According to GW (G₀W₀@PBEsol), KLiN<sub>2</sub>Sn in P-4m2 (-0.5% (100) biaxial strain) has a calculated bandgap energy of 1.3 eV.
At the HSE06 level, Al<sub>4</sub>As<sub>2</sub>PSb in Cm shows a calculated bandgap energy of 1.6 eV.
According to PBE+D4, Al<sub>2</sub>AsIn<sub>2</sub>N<sub>3</sub> in Pm (strained +1.12% in shear between [100] and [010]) has a calculated bandgap energy of 0.0 eV.
At the GW (G₀W₀@PBE) level, Pb<sub>2</sub>Se<sub>6</sub>TiZr in Cm shows a calculated bandgap energy of 1.0 eV.
At the r²SCAN level, Co<sub>6</sub>FeMn in P4/mmm shows a calculated bandgap energy of 0.0 eV.
According to r²SCAN, AuBi<sub>2</sub>Sn<sub>2</sub> in C222 (cell parameters taken from AuSn<sub>2</sub>Sb<sub>2</sub>) has a calculated bandgap energy of 0.0 eV.
At the HSE03 level, ordered Hf<sub>0.5</sub>Ti<sub>0.5</sub>Se<sub>2</sub> in Pc shows a calculated bandgap energy of 0.7 eV.
According to HSE06+D3(BJ), AsGaP<sub>2</sub>Sb<sub>2</sub> in P3m1 (cell parameters taken from In<sub>2</sub>GaP<sub>2</sub>As) has a calculated bandgap energy of 0.0 eV.